Hf2Pd (I4/mmm, #139), neutral palladium antisite on the hafnium site, 27-atom cell, Hf-rich; SevenNet-0 (machine-learned potential); formation energy: 1.46 eV
BiSbSeTe2 (R3m, #160), 2D sheet, 1 layer; DFT-LDA (remark: doubtful); ionization potential: 5.39 eV